Computed values

crystal; symmetry; theory; result
Rb4NaTiWO3F9; Pm; r²SCAN; energy of formation -3.06 eV per atom
Bi8Te3; R-3m; r2SCAN+D4; net moment 0.00 μB per atom